First-principles data

crystal & symmetry & case & theory & remark & result \\
\hline
a bilayer of WSSe (Se-W-S from the bottom) on MoSSe (Se-Mo-S from the bottom) in AbA CbC stacking & - & sites lettered from the bottom, anions in capitals, strained to a common lattice & HSE06-D3(BJ) on r2SCAN+rVV10 geometries & not checked against measurements & electrostatic potential jump from the vacuum below to the vacuum above -1433.8 mV \\
TaCl5 adsorbed on amorphous InGaZnO4 with 6.9 OH per nm² & - & coverage 0.86 per nm², intact & r2SCAN+rVV10 & one small patch, and a learned potential made the glass; the surface is metastable, as it has a lower form; at best metastable, as a reacted form is lower in r2SCAN+rVV10; a bond of the surface opens & sum of the net atomic Bader charges over the adsorbate -0.29 e; vacuum level shift upon adsorption 1.28 eV \\
HCl adsorbed on CoSi2(110) exposing both Co and Si atoms & - & - & r2SCAN+rVV10//rev-vdW-DF2 & the same calculation in rev-vdW-DF2 missed its lab check & adsorption energy (negative values indicate binding) -0.34 eV \\
bare InP(110) surface & - & reaction Mg(C5H5)2(g) → MgC5H5* + C5H5* (dissociative adsorption; MgC5H5 goes to the P atom and C5H5 to the In atom) at two bonded surface atoms (bare In and bare P), surface supercell of 1.47 nm² & r2SCAN+rVV10 & not checked against measurements & adsorption energy before reaction, E(adsorbed) − E(separated) -1.19 eV; ΔE_rxn from the separated reactants to the product -0.90 eV \\
amorphous Ga-Zn oxide (Ga:Zn = 5:1) & - & Ga atom (with a share of the trapped electrons; neighbours O at 1.94, 2.00 and 2.02 Å; nearest metal Zn at 2.40 Å; 3.71 Å from the defect) at interstitial H (charge -1; as a hydroxyl; nearest metals Ga at 2.4 Å, Ga at 2.6 Å, Ga at 2.6 Å, Ga at 2.8 Å and Zn at 2.8 Å) & HSE06 on r2SCAN geometries & such values missed their lab check; a learned potential made the glass; it may ionize in a larger cell; metals trap two of the electrons, and in HSE06 such forms are almost never as stable as charge +1; includes a lasting rearrangement of the glass & ⁷¹Ga quadrupole coupling constant (C_Q) 38.8 MHz; quadrupolar asymmetry parameter ηQ 0.25 \\
gas-phase reaction ZnHCl → Zn + HCl & - & - & transition-state theory on PBE0-D3(BJ) & not checked against measurements & log10 k_uni (s⁻¹) in the high-pressure limit at 200 °C -16.1; log10 k_uni (s⁻¹) in the high-pressure limit at 300 °C -10.8; log10 k_uni (s⁻¹) in the high-pressure limit at 400 °C -7.0 \\
an N vacancy near the interface of SiO2 on Si3N4 & - & 3.6 Å into the amorphous Si3N4 from interface 2, at a site bonded to 3 Si & TASK & one site in one model; the same calculation in HSE06 missed its lab check & effective correlation energy U for defect charge q = -1 0.87 eV \\
HfF4(100) with an extra HfF4 formula unit & - & ligand transfer F* + HCl → Cl* + HF, which hands Cl to the added Hf atom (originally bonded to 6 F), cell area 1.52 nm² & r2SCAN+rVV10 & not checked against measurements & E_ads of the reactant prior to reaction (more negative = stronger binding) -0.61 eV; ΔE (separated reactants → separated products) 0.26 eV; reaction energy from the separated reactants to the adsorbed products, before desorption -0.33 eV; energy change on desorption of the gaseous product 0.59 eV \\
Gd-doped wurtzite AlN with Gd on 8.33% of cation sites & - & (0001) film, -2% biaxial strain, one Al44Gd4N48 SQS & r2SCAN+rVV10 & - & (Z*11 + Z*22)/2 of Al, mean, with axis 3 along c 2.56 e; Z*33(Al), mean, with axis 3 along c 2.69 e; (Z*11 + Z*22)/2 of Gd, mean, with axis 3 along c 3.22 e; Z*33(Gd), mean, with axis 3 along c 3.30 e; (Z*11 + Z*22)/2 of N, mean, with axis 3 along c -2.61 e; Z*33(N), mean, with axis 3 along c -2.74 e \\
alpha-quartz SiO2 & P3221 & P on Si's site, charge 0, spin 1/2, about C2 symmetry, nucleus: O with 2 Si at 1.61 to 1.62 Å, 4.09 Å from the atom with the most spin, mean of 2 alike & DD-PBE0 on HSE06 geometries & this charge is never the stable one & a_iso(¹⁷O) -4.56 MHz; electron–nuclear dipolar coupling constant T for ¹⁷O (A∥ = A_iso + 2T) -1.66 MHz; ¹⁷O quadrupole coupling constant -5.13 MHz; site spin magnetisation (Voronoi-cell integration) 0.009 electrons \\
Sn(NMe2)4 adsorbed on bare anatase TiO2(101) & - & non-dissociative adsorption, θ = 0.52 nm⁻² & r2SCAN+rVV10 & - & sum of the net atomic Bader charges over the adsorbate 0.27 e; vacuum level shift upon adsorption -0.92 eV \\
amorphous In-Ga-Zn oxide (In:Ga:Zn = 3:1:2) & - & O atom (neighbours Ga at 1.84 Å (which has 4 O), Zn at 1.95 Å (5 O), Zn at 2.04 Å (4 O), In at 2.15 Å (6 O)), defect-free, quenched sample 2, rearranged to a lower form, 1 eV broadening, energy scale calibrated to ZnO's measured peak & LAK with a full core hole on r2SCAN geometries & such values missed their lab check; a learned potential made the glass & O K-edge XANES onset energy at σ = 0.25 Mb 532.59 eV; O K-edge XAS intensity-weighted average energy (IWAE, 528–548 eV) 539.01 eV; O K-edge XANES peak energy (peak 1 of 3) 534.8 eV; photon energy of O K-edge absorption peak 2 of 3 539.0 eV; O K-edge absorption peak energy (3rd of 3 peaks) 544.4 eV \\
adlayer of ScCp on Al/Sc-terminated Al3Sc(111) & - & A = 2.03 nm² & r2SCAN+rVV10//rev-vdW-DF2 & not checked against measurements; may be too high, as it was run without spin & ΔEf per adsorbate at 0.5 nm^-2 vs. Sc(s), CH4(g), H2(g), mean 4.05 eV; ΔEf per adsorbate at 1.0 nm^-2 vs. Sc(s), CH4(g), H2(g), mean 4.01 eV; ΔEf per adsorbate at 1.5 nm^-2 vs. Sc(s), CH4(g), H2(g), mean 4.02 eV; ΔEf per adsorbate at 2.0 nm^-2 vs. Sc(s), CH4(g), H2(g), mean 4.05 eV; ΔEf per adsorbate at 2.5 nm^-2 vs. Sc(s), CH4(g), H2(g), mean 4.06 eV; ΔEf per adsorbate at 3.0 nm^-2 vs. Sc(s), CH4(g), H2(g), mean 4.08 eV \\
zb-Al0.75Sc0.25N:O (6.25% of anion sites) with compensating cation vacancies (2.08% of cation sites) & - & no applied stress, one SQS realization with cell contents Al35Sc12N45O3 & DFT-LDA & not checked against measurements & relative energy (wurtzite phase = 0) 111.9 meV per formula unit \\
Pca2_1 Hf0.5Zr0.5O2 (111) slab in vacuum (2 cation layers) & - & c-axis polarization, plane-by-plane Hf/Zr alternation, 1×2 surface supercell, 1 extra O²⁻ on the positive surface and as many missing from the negative surface per 91 Å² & one-shot HSE06 on r2SCAN+rVV10 orbitals and geometries & not checked against measurements; it may have no barrier to the lower form; only metastable & surface formation energy (mean of both faces) 1.4 J m⁻²; energy above the bulk monoclinic (P21/c) polymorph 1068.2 meV per cation; energy change relative to the bare film per pair of surface charges added (negative = favorable) 2.565 eV; IE shift vs. bare film (from bulk Ev, avg. of both faces) -0.08 eV \\
bare W(110) as against amorphous SiO2 with 4.1 × 10¹⁴ OH/cm² & - & initial uptake of Hf(NO3)4 after the inhibitor (dimethylamino)trimethylsilane (100 Pa; a full layer wherever it stays), at 10 Pa precursor & transition-state theory on r2SCAN+rVV10 (no better than guessing on published processes) & this method missed its lab check on sticking probabilities; first steps on ideal surfaces, not a film's selectivity; one patch of a glass that a learned potential made; the slab has a lower form; this approach missed its lab check on selectivity; uptake on SiO2 may be too high; uptake on W(110) may be too high & base-10 logarithm of the uptake rate on W(110) relative to SiO2 at 150 °C 21.2; base-10 logarithm of the uptake rate on W(110) relative to SiO2 at 250 °C 18.4 \\